Computed values

At the DFT (r2SCAN) level, Ir₂B (space group No. 43) shows a volume of 12.2 A^3/atom.
At the DFT (r2SCAN) level, TaRu₄Ga₃ (space group No. 139) shows a volume of 14.0 A^3/atom.
According to r²SCAN+rVV10, BaPdH₂Cl₈ (space group No. 2) has a m_h at 10° to [100] of 3.1 m_e and a m_h* (4° from c) of 12 m_e.
According to DFT (r2SCAN), ordered Mg₀.₂Zn₀.₈Pt (space group No. 123) has a rigidity modulus of 72.0 GPa, a Young's modulus of elasticity of 191 GPa, a lateral contraction ratio ν of 0.33, a calculated density of 14.5 g/cm^3, a bulk modulus (K) of 184 GPa and an A_U of 0.72.
At the r²SCAN+rVV10 shifted to the HSE06 gap level, BaLaCuTeSe₂ (space group No. 63) shows a theoretical E_onset − E_g of 0.58 eV, a direct absorption onset at α = 10 μm⁻¹ of 3.33 eV, an α_direct at λ = 589 nm of 0.14 per μm and an ideal PCE at 0.5 μm absorber thickness (direct transitions only) of 12.5 %.
According to DFT (r2SCAN), SrCaNi₂P₂ (space group No. 164) has a volume-normalised absorption cross-section of a small spherical particle in water over 400–700 nm of 35 μm²/μm³ and a volume-normalised absorption cross-section of a small spherical particle in water over 700–1350 nm of 5.3 μm²/μm³.
At the r²SCAN+rVV10 level, Hg₂SeIBr (space group No. 12) shows an average Bader charge of Hg of 0.49 e, an average Bader charge of Se of -0.24 e, an average Bader charge of I of -0.35 e and an average Bader charge of Br of -0.40 e.
According to DFT (r2SCAN), SrAgAlGe2 (space group I-4m2) has a volume of 21.4 A^3/atom.
At the DFT (r2SCAN) level, La₃Pd₆Zn₂ (space group No. 229) shows a ΔH_f of -0.78 eV atom⁻¹.
According to DFT (r2SCAN), Cu2MgCr4S8 (space group R-3m) has a band gap pressure coefficient of 19.0 meV/GPa, a theoretical change in band gap per unit volumetric strain of -1.84 eV, a volume scaling exponent of the magnetic moment of 0.45 and a bulk modulus (K) of 96.6 GPa.
At the r²SCAN+rVV10 level, Tl2CuS6 (space group C2/c) shows a volume of 29.4 A^3/atom.
At the DFT (r2SCAN) level, LaIrGe₂ (space group No. 71) shows an average Bader charge of La of 1.55 e, an average Bader charge of Ir of -1.22 e and an average Bader charge of Ge of -0.16 e.